Computed values

Within r2SCAN+rVV10, CsYTe2O6 (P-3) is found to have a crystal density of 3.94 g/cm3, an energy above the lowest-energy combination of other phases of 141 meV/atom and an E_coh of 4.65 eV/atom. SnSb2SeS4 (C2/m) (spin polarization neglected) was studied in r2SCAN+rVV10, where its ΔHf equals -0.37 eV/atom. Within r2SCAN, HgSiSe3 (C222_1) is found to have a magnetic moment per atom of 0.00 μB/atom. Within HSE06, HgGeSe3 (C222) is found to have a theoretical smallest direct band-gap energy Eg,dir of 1.42 eV.